Simulation summary

When the point defect O(P) in InP (indium(III) phosphide) (charge state q = 0, spin S = 1/2) is calculated with hybrid DFT (HSE06), the on-site force constant of O (softest direction) is 4.1 eV/Å², the on-site force constant of O (intermediate direction) is 4.1 eV/Å² and the on-site force constant of O (stiffest direction) is 4.5 eV/Å².